Computed values

P at the (11-24)[1-100] symmetric tilt grain boundary in hcp Ru, substituting on the most open Ru site, one solute atom per 0.65 nm² by r²SCAN (remark: this method missed its lab check) -> E_seg relative to a substitutional site in bulk Ru (negative if bound) -0.39 eV
a 3-atom Ag cluster on monolayer MoS2, lowest form found, unreacted with the surface by GGA-PBEsol (remark: the same calculation in r2SCAN+rVV10 missed its lab check) -> island binding energy per atom with respect to well-separated adatoms (> 0 if bound) 0.74 eV, reaction energy for cluster(N) → cluster(N−1) + isolated adatom, all adsorbed 1.14 eV, excess energy per atom relative to the bulk metal 1.53 eV, cohesive energy per atom of the adsorbed cluster, including its bonding to the surface, vs. free atoms (positive = bound) 1.56 eV
chromium atom replacing zirconium in a free-standing 1T-ZrS2 monolayer by r²SCAN+rVV10 (remark: a shallow level, mostly set by the cell's size; depends on the cell's size; one charge is never the lowest in HSE06 (negative U); such values missed their lab check) -> (0/−1) charge transition level above the VBM 0.20 eV, (0/−1) charge transition level below the CBM 1.34 eV, defect level ε(0/-1) with respect to the vacuum level -6.60 eV
F-terminated bixbyite Y2O3(111) (3.1 F nm⁻²), reaction YCl* + F* + HCl(g) → YCl2* + HF(g) at a top Y atom (originally bonded to 3 O and 3 F), 1.94 nm² cell by RPBE//r²SCAN+rVV10 (remark: not checked against measurements; a state may be metastable) -> ligand uptake energy (negative = exothermic) 0.24 eV
rutile SnO2 (P42/mnm), interstitial Cu by HSE (remark: a lower state may be missing; this method missed its lab check on levels) -> full width at half maximum of the emission band at 300 K for hole capture at charge +1 0.68 eV
Au on Ta's site in amorphous Ta75Si25, mean over sites by RPBE on r²SCAN geometries (remark: not checked against measurements; a learned potential made the glass; sites were chosen for an easy hop of the host's atom) -> binding energy of the solute–V_Ta pair at neighbouring sites (positive = bound) 0.36 eV, migration barrier into a neighboring Ta vacancy 0.47 eV, ΔEa vs Ta self-diffusion, vacancy hop (barrier difference − binding) -0.35 eV
amorphous multicomponent oxide with In, Ga and Zn cations in a mole ratio of 1:1:2, O atom (bonded to 2 In and 2 Zn; 3.18 Å from the defect) at interstitial H (charge +1; as a hydroxyl; nearest metals Zn at 2.2 Å, Zn at 2.5 Å, In at 2.6 Å, In at 2.8 Å and In at 2.8 Å) by LAK on r²SCAN geometries (remark: such values missed their lab check; a learned potential made the glass) -> C_Q (e²qQ/h) of ¹⁷O -2.98 MHz
reduced-density amorphous InGaZnO4 (ρ = 4.75 g cm⁻³), O atom (bonded to 2 In and 1 Ga; 3.30 Å from the defect) at an O vacancy (charge +2; the missing O was bonded to 3 In; nearest metals In at 2.4 Å, In at 2.6 Å, In at 2.9 Å, Zn at 3.1 Å and In at 4.0 Å) by r²SCAN (remark: such values missed their lab check; a learned potential made the glass) -> C_Q (e²qQ/h) of ¹⁷O 5.43 MHz, electric-field-gradient (EFG) asymmetry η 0.54
monoclinic HfO2 (P21/c), interstitial C, charge +1, spin 1/2, about C1 symmetry, nucleus: Hf with 7 O at 2.03 to 2.22 Å, 3.0 Å from the atom with the most spin by HSE -> site spin magnetisation (Voronoi-cell integration) 0.013 electrons, l = 0 projected spin population in the atom's PAW sphere 0.001 electrons, site-projected net spin of p character (PAW sphere) 0.001 electrons, d-orbital spin population in the atom's PAW sphere 0.012 electrons
single manganese atom on the (100) face of copper by transition-state theory on r²SCAN+rVV10 (remark: this method missed its lab check on barriers; the prefactor is assumed, and may be tenfold off) -> surface exchange rate per path for the adatom at 25 °C 3.1e-05 s⁻¹, surface exchange rate per path for the adatom at 100 °C 0.081 s⁻¹, surface exchange rate per path for the adatom at 250 °C 650 s⁻¹, surface exchange rate per path for the adatom at 400 °C 94000 s⁻¹
NO2/α-cristobalite SiO2(101), single-silanol density 4.9 nm⁻², coverage 0.61 per nm², intact by r²SCAN+rVV10 -> substrate deformation energy E_def,sub 0.06 eV, deformation energy of the adsorbate 0.00 eV, interaction energy between the deformed adsorbate and the deformed surface -0.33 eV, dispersion component of the adsorption energy from the nonlocal correlation functional -0.13 eV, ΔZPE_ads 0.03 eV, highest-frequency harmonic mode of the adsorbate 1695 cm-1
an O vacancy near the interface of amorphous Al2O3 on bixbyite In2O3(001), 1.9 Å into the amorphous Al2O3 from interface 1, at a site bonded to 3 Al by TASK (remark: one site in one model; one charge is only metastable; includes a wider rearrangement of the stack; not converged with the cell's size; a lower structure may be missing; the same calculation in HSE06 missed its lab check) -> thermodynamic charge transition level ε(+2/0) above the valence-band maximum of bixbyite In2O3 3.93 eV
amorphous GeS2, reaction Ge-S + H2O → Ge-OH + H-S of one molecule with one Ge-S bond, at one 2.15 Å bond picked for a low transition state, with the attacked Ge bonded to 3 S, and the leaving S to 2 Ge at an angle of 105° to the bond, in the product by r²SCAN+rVV10 (remark: a learned potential made the glass; the attacked bond doesn't fully break) -> Bader atomic charge Q of the attacked germanium centre 1.67 e, leaving S Bader charge -0.36 e, Bader effective charge of the O atom originating from the molecule -1.23 e, Bader charge of the transferred hydrogen 0.12 e
hydroxylated monoclinic ZrO2(-111), with 4.5 bridging OH per nm², reaction O-H* + MoO2Cl2 → O-MoO2Cl* + HCl at a full inhibitor layer of trimethoxy(propyl)silane (bound by Si(nPr)(OMe)3 + H* → SiC5H13O2* + CH4O; 2.3 per nm²), less one molecule per cell,, 1.33 nm² cell by HSE06-D3(BJ)//r²SCAN+rVV10 (remark: not checked against measurements; an unconfirmed saddle) -> saddle-point energy relative to the isolated reactants -2.10 eV, barrier height measured from the adsorbed state 0.59 eV, ΔETS, inhibited minus uninhibited surface, each at its best site 0.23 eV
β-Si3N4(0001) at surface densities of 6.0 F nm⁻² and 6.0 NH nm⁻², etch step (*N)2(*NH)SiF + CH3F(g) → (*N)2SiF2 + *NH(CH3) (CH3F breaking the Si-N back bond (to *NH)), 1.50 nm² cell by transition-state theory on r²SCAN+rVV10 (remark: this method missed its lab check on barriers; a lower path may exist) -> base-10 logarithm of the reaction rate in s⁻¹ per unoccupied site, starting from the gaseous reactant at 1 Torr and 25 °C -55.1, base-10 logarithm of the reaction rate in s⁻¹ per unoccupied site, starting from the gaseous reactant at 1 Torr and 250 °C -30.9, base-10 logarithm of the reaction rate in s⁻¹ per unoccupied site, starting from the gaseous reactant at 1 Torr and 600 °C -17.8, log10 of the rate constant in s⁻¹ for reaction from the adsorbed state at 25 °C -51.2, log10 of the rate constant in s⁻¹ for reaction from the adsorbed state at 250 °C -24.6, log10 of the rate constant in s⁻¹ for reaction from the adsorbed state at 600 °C -10.4
Ge(100)-(2×1) with 0.5 ML OH and 0.5 ML H (one of each on every dimer, OH all on one side of the row), band of the symmetric Mo-O stretch of O bonded to Mo (one mode per cell) at the reacting site after the step O-H* + MoO2Cl2 → O-MoO2Cl* + HCl, 1.3 nm² cell by r²SCAN+rVV10 (remark: the product may have lower forms) -> vibrational frequency in the harmonic approximation 998 cm-1, ω_harm (D in place of H) 998 cm-1
gas-phase dissociative ionization e⁻ + SiMe3(iPr) → SiMe3⁺ + iPr + 2 e⁻ by B2GP-PLYP-D3(BJ)//ωB97X-D3(BJ) (remark: not checked against measurements) -> thermochemical reaction threshold ΔE(0 K) 9.70 eV
dissociative electron capture by AsF to give As + F⁻ in the gas phase by PBE0-D3(BJ)//ωB97X-D3(BJ) (remark: not checked against measurements) -> thermochemical reaction threshold ΔE(0 K) 0.94 eV
the gas-phase dissociative electron attachment e⁻ + CF3OH → CF3O + H⁻, parent molecule: trifluoromethanol by PBE0-D3(BJ)//ωB97X-D3(BJ) (remark: not checked against measurements) -> thermochemical reaction threshold ΔE(0 K) 4.27 eV
adsorbate-free amorphous Al2O3, reaction Al(Me2amd)* + H(Me2amd)(g) → Al(Me2amd)2* + H* (on O) (Me2amd = N,N'-dimethylacetamidinate) at a top Al atom (originally bonded to 3 O), 1.11 nm² cell by r²SCAN+rVV10 (remark: not checked against measurements; a state may be metastable; crowded by its periodic images; one patch of a glass that a learned potential made) -> ligand uptake energy (negative = exothermic) -1.36 eV
vacancy-compensated Be-doped wurtzite Al0.67Sc0.33N (Be on 6.25% of cation sites, vacancies on 2.08% of N sites), stress-free, one quasi-random Al29Sc16Be3N47 cell, lowest unconstrained path found for polarization reversal in 48 formula units by HSE06 on r²SCAN+rVV10 geometries -> calculated band gap (at the transition state) 3.06 eV
gaseous InCl2(SMe)⁺, doublet, cation of: dichloro(methanethiolato)indium by ωB97X-D3(BJ) -> Hirshfeld spin population on the methanethiolato ligand 0.97
gas-phase reaction ZnCl(NCO) → ZnCl + NCO by a collision-limit estimate on CCSD(T)//PBE0-D3(BJ) (remark: not checked against measurements) -> upper-bound log10 k(p→∞) at 200 °C, with k in s⁻¹ -29.9, upper-bound log10 k(p→∞) at 300 °C, with k in s⁻¹ -21.6, upper-bound log10 k(p→∞) at 400 °C, with k in s⁻¹ -15.7
cluster of 6 molybdenum atoms on an octahedrally coordinated (1T) PtSe2 monolayer, lowest flat-lying form by r²SCAN+rVV10 (remark: the flat form isn't level) -> minimum intra-cluster Mo-Mo bond length 2.14 Å, shortest bond length to surface Se 2.43 Å, sum of the Bader charges of the cluster atoms 1.81 e, cluster net spin magnetic moment from Hirshfeld analysis 0.5 μB, adhesion energy from a single-point free-cluster reference at the supported geometry (positive if bound) 6.03 eV